Crystal	Space group	Theory	Result
AlLaO6PbTi	R3, no. 146	r²SCAN	ρ_calc 7.44 g/cm3; ΔE vs. competing phases 29 meV/atom; cohesive energy per atom 6.26 eV/atom
strontium tetrafluoroberyllate	Pna2_1, no. 33	r²SCAN	ρ_calc 3.93 g/cm3; ΔE vs. competing phases 8 meV/atom
InO2Rb	R-3m, no. 166	r2SCAN+rVV10	ρ_calc 6.29 g/cm3; ΔE vs. competing phases -70 meV/atom; cohesive energy per atom 4.08 eV/atom
BeMgSi	P6_3/mmc, no. 194	r²SCAN	ρ_calc 2.20 g/cm3; cohesive energy per atom 3.39 eV/atom; density of states at the Fermi level 0.127 per eV per atom
FKO2Sn	P4/mmm, no. 123	r²SCAN	ρ_calc 5.04 g/cm3; ΔE vs. competing phases 173 meV/atom; cohesive energy per atom 4.25 eV/atom
Ba3Br4Cl4	C2/m	r2SCAN+rVV10	ρ_calc 4.02 g/cm3; ΔE vs. competing phases 68 meV/atom; cohesive energy per atom 3.93 eV/atom
Ti3Si	Pm-3m	PBE	ρ_calc 4.55 g/cm3; ΔE vs. competing phases 83 meV/atom; cohesive energy per atom 5.53 eV/atom; density of states at the Fermi level 1.07 per eV per atom
ordered Cs0.5Rb0.5Au	R-3m, no. 166	r2SCAN+rVV10	ρ_calc 5.97 g/cm3; ΔE vs. competing phases 110 meV/atom; cohesive energy per atom 2.49 eV/atom